Calculated properties

Formula & Space group & Case & experimental value & Method & Remark & Surface energy [J/m2] \\
\hline
Ba$_{2}$CuN$_{2}$ (100) & No. 139 & t$_{film}$ = 4.0 Å & - & HSE12s & doubtful: it includes the strain energy of another functional's geometry & 0.5 \\
Ti$_{5}$Co$_{4}$Al (101) & No. 123 & t$_{film}$ = 8.5 Å & - & PET-OMat-S (machine-learned potential) & - & 2.1 \\
Zr$_{3}$RhNi$_{2}$Ga$_{3}$ (10$\bar{1}$0) & No. 189 & t$_{film}$ = 17.9 Å & - & HISS & doubtful: it includes the strain energy of another functional's geometry & 2.4 \\
Au$_{8}$Zn$_{2}$Sn (001) & No. 12 & t$_{film}$ = 12.8 Å & - & PET-OMAD-S (machine-learned potential) & - & 1.1 \\
β-MoNi$_{4}$ (101) & - & t$_{film}$ = 11.9 Å & - & r²SCAN+SOC & doubtful: it includes the strain energy of another functional's geometry & 3.0 \\
Ti$_{3}$MoC$_{4}$ (11$\bar{2}$0) & No. 166 & t$_{film}$ = 4.6 Å & - & HSE06 & doubtful: it includes the strain energy of another functional's geometry & 3.8 \\
BaTlAs (11$\bar{2}$0) & No. 156 & t$_{film}$ = 4.6 Å & - & HSE06 & doubtful: it includes the strain energy of another functional's geometry & 0.4 \\
In (001) & No. 213 & t$_{film}$ = 6.0 Å & In (phase not stated): mean surface energy = 0.674 J/m² (high temperature, printed temperature unit doubtful) & r²SCAN+rVV10 & - & 0.5 \\